Calculated properties

crystal & system & functional & remark & ΔE$_{ads}$ (negative means binding) [eV] \\
\hline
CF3 adsorbed on bare Si(100), with buckled dimers (p(2×2)) & coverage 0.85 per nm², intact & r2SCAN+rVV10 & this method missed its lab check; at best metastable, as a reacted form is lower in r2SCAN+rVV10 & -2.92 \\
C$_2$H$_2$ adsorbed at the bare (0001) face of α-Al$_2$O$_3$ & 0.73 intact molecules per nm² & r2SCAN+rVV10 in VASP & - & -1.10 \\
benzaldehyde adsorbed on amorphous SiO2 with 4.1 OH per nm² & 0.69 intact molecules per nm² & RPBE-D3//r2SCAN+rVV10 & the same calculation in r2SCAN+rVV10 missed its lab check; one small patch, and a learned potential made the glass; the surface is metastable, as it has a lower form; at best metastable, as a reacted form is lower in r2SCAN+rVV10 & -1.23 \\
SiH$_4$ adsorbed on the clean m-HfO$_2$($\bar{1}$11) surface & 0.76 intact molecules per nm² & HSE06-D3//r2SCAN+rVV10 & not checked against measurements; at best metastable, as a reacted form is lower in r2SCAN+rVV10 & -0.94 \\